Simulation summary

At the r²SCAN+rVV10 shifted to the HSE06 gap level, C14H20N2S2 (space group P21/c) shows a refractive index at 589 nm (at 9° from a) of 1.74, a refractive index at 589 nm (nearly perpendicular to the ab plane) of 1.95 and a refractive index at 589 nm (along b) of 1.97.
According to r²SCAN+rVV10, rhombohedral MnSiTe₃ (space group #148) has a field gradient Vzz (Te) of 31.9 ×10²¹ V/m² and a field gradient's asymmetry (Te) of 0.31.
According to hybrid DFT (HSE06), monoclinic Li₄FeSnO₆ (space group #5) has a calculated least direct gap of 1.74 eV and a calculated band gap with spin-orbit coupling of 1.52 eV.
At the DFT (r2SCAN) level, tetragonal ZrPd₆In (space group #123) shows a volume of 16.0 Å³/atom.